| Formula | Symmetry | Functional | Result |
|---|---|---|---|
| Sc8C3O3N | R-3m | r2SCAN meta-GGA | real permittivity ε′ at 633 nm 6.9; imaginary part of the dielectric function at 633 nm 5.7 |
| Sc₂Rh₅InGe₂ | No. 127 | r2SCAN meta-GGA | spectral reflectance R(λ) at 450 nm 46 %; spectral reflectance R(λ) at 550 nm 52 %; spectral reflectance R(λ) at 633 nm 57 %; spectral reflectance R(λ) at 650 nm 57 % |